Simulation summary

[DFT-PBEsol] ZrSiO (P4/nmm), neutral Zr vacancy defect, 24-atom supercell, elemental reference states: formation energy = 3.02 eV